Calculated properties

r2SCAN meta-GGA predicts that the As-for-Si substitution at an undercoordinated Si site (three Si–N back bonds, one dangling bond) near the interface in SiO₂-capped Si₃N₄ (at a depth of 6.8 Å in amorphous Si₃N₄ from interface 1) (remark: one site in one model; not checked against measurements) has a passivation reaction energy (negative if exothermic) exchanging atoms with grey As and Si (Fermi level at mid-gap of amorphous Si3N4) of 2.58 eV.